First-principles data

Crystal; Space group; Case; Method; Remark; Result
rock-salt MgO; -; Cr_Mg, total magnetization (μB): 3 for q = +1, 4 for q = 0; DD-r²SCAN; such values missed their lab check; "vertical emission energy for radiative capture of an electron by the defect in charge state +1 1.35 eV; vertical photoionisation energy for electron release from charge state 0 4.93 eV; E_em for hole capture at q = 0 (vertical, if radiative) 3.70 eV; vertical optical ionization energy, hole to the valence band, initial charge state +1 7.28 eV"
monoclinic ZrO2; -; Pt_Zr, N↑ − N↓ equivalent to 1 μB at q = -3 and 0 μB at q = -4, higher-lying local minimum at q = -3; DD-r²SCAN; "it has rearranged away from the named sites; one charge is never the lowest (negative U); such values missed their lab check"; "vertical emission energy for radiative capture of an electron by the defect in charge state -3 0.47 eV; vertical photoionisation energy for electron release from charge state -4 3.26 eV"
wurtzite GaN; -; V_Ga-Ca_Ga associate, total magnetization (μB): 2 for q = -2, 1 for q = -3; DFT-HSE06; "one charge is never the lowest (negative U); the pair isn't bound at some charges; such energies were too low in their lab check"; "vertical emission energy for radiative capture of an electron by the defect in charge state -2 0.55 eV; vertical photoionisation energy for electron release from charge state -3 1.67 eV; E_em for hole capture at q = -3 (vertical, if radiative) 1.54 eV; vertical optical ionization energy, hole to the valence band, initial charge state -2 2.66 eV"
zinc-blende GaAs; -; Zr_Ga, total magnetization (μB): 0 for q = +1, 1 for q = 0; HISS; such values missed their lab check; "vertical emission energy for radiative capture of an electron by the defect in charge state +1 0.51 eV; vertical photoionisation energy for electron release from charge state 0 0.71 eV; E_em for hole capture at q = 0 (vertical, if radiative) 1.00 eV; vertical optical ionization energy, hole to the valence band, initial charge state +1 1.21 eV"
ordered Hf0.5Zr0.5O2; Pc; V_Zr-V_O associate, at an O site coordinated by 2 Hf and 1 Zr (mean distance 2.11 Å), magnetic moment 0 μB in charge state +2 and 1 μB in charge state +1, metastable configuration in charge state +2; DD-r²SCAN; "a lower electronic state was found; such values missed their lab check"; vertical emission energy for radiative capture of an electron by the defect in charge state +2 0.80 eV
beta-Ga2O3; C2/m; H_i-Li_Ga associate, 4-coordinate Ga site, mean Ga–O bond length 1.84 Å, spin-only moments 1 μB (charge 0) and 0 μB (charge -1); HISS; "the host also self-traps holes; such values missed their lab check"; "E_em for hole capture at q = -1 (vertical, if radiative) 0.58 eV; vertical optical ionization energy, hole to the valence band, initial charge state 0 3.46 eV"
zinc-blende SiGe; F-43m; Ag on Si's site, an ordered alloy, net spin 2 μB at charge +1 and 1 μB at charge 0; HISS; "the spin is unsure; such values missed their lab check"; "vertical emission energy for radiative capture of an electron by the defect in charge state +1 1.03 eV; vertical photoionisation energy for electron release from charge state 0 1.17 eV; E_em for hole capture at q = 0 (vertical, if radiative) 0.18 eV; vertical optical ionization energy, hole to the valence band, initial charge state +1 0.32 eV"
4H-SiC; P63mc; V_Si-S_C associate, hexagonal C site plus cubic (k) Si site, M(q = -1) = 1 μ_B, M(q = -2) = 0 μ_B; DD-r²SCAN; such values missed their lab check; "vertical emission energy for radiative capture of an electron by the defect in charge state -1 0.64 eV; vertical photoionisation energy for electron release from charge state -2 1.48 eV; E_em for hole capture at q = -2 (vertical, if radiative) 2.02 eV; vertical optical ionization energy, hole to the valence band, initial charge state -1 2.86 eV"
diamond-cubic Ge; Fd-3m; In_Ge-In_Ge associate, total magnetization (μB): 0 for q = 0, 1 for q = -1; HISS; "the pair isn't bound at some charges; such values missed their lab check"; "vertical emission energy for radiative capture of an electron by the defect in charge state 0 0.47 eV; vertical photoionisation energy for electron release from charge state -1 0.84 eV; E_em for hole capture at q = -1 (vertical, if radiative) 0.22 eV; vertical optical ionization energy, hole to the valence band, initial charge state 0 0.59 eV"
zinc-blende GaP; F-43m; Nb on Ga's site, net spin 1 μB at charge +1 and 2 μB at charge 0; DFT-HSE06; such energies were too low in their lab check; "vertical emission energy for radiative capture of an electron by the defect in charge state +1 1.61 eV; vertical photoionisation energy for electron release from charge state 0 1.86 eV; E_em for hole capture at q = 0 (vertical, if radiative) 0.40 eV; vertical optical ionization energy, hole to the valence band, initial charge state +1 0.64 eV"
rutile (TiO2); -; vanadium atom occupying a titanium lattice site, total magnetization (μB): 0 for q = +1, 1 for q = 0; DD-r²SCAN; "depends on the cell's size; the host also self-traps holes; such values missed their lab check"; "E_em for hole capture at q = 0 (vertical, if radiative) 0.61 eV; vertical optical ionization energy, hole to the valence band, initial charge state +1 3.06 eV"
wurtzite ZnO; P63mc; As on O's site, net spin 1 μB at charge 0 and 0 μB at charge -1; HISS; such values missed their lab check; "vertical emission energy for radiative capture of an electron by the defect in charge state 0 0.23 eV; vertical photoionisation energy for electron release from charge state -1 1.65 eV; E_em for hole capture at q = -1 (vertical, if radiative) 1.81 eV; vertical optical ionization energy, hole to the valence band, initial charge state 0 3.23 eV"